Calculated properties

HISS run on P vacancy near the interface between HfO2 and In-terminated InP(001), 2.0 Å into the InP from interface 2, the lower cation-terminated (001) face of InP against HfO2, at a site bonded to 4 In (remark: one site in one model; a metastable level in HSE06; the defect moves or rebonds away from this site; not converged with the cell's size; the same calculation in HSE06 missed its lab check) finished: ε(-2/-3) − E_VBM, InP = 1.68 eV
HISS run on interstitial hydrogen near the interface of an Al2O3 layer on In-terminated InP(001), 4.4 Å into the amorphous Al2O3 from interface 1, the upper cation-terminated (001) face of InP against Al2O3, bonded to 1 O at charge +1, bonded to 2 Al at charge -1 (remark: one site in one model; one charge is only metastable; its depth differs with its charge; the same calculation in HSE06 missed its lab check) finished: ε(+1/0) − E_VBM, InP = 4.61 eV, ε(+1/-1) − E_VBM, InP = 2.73 eV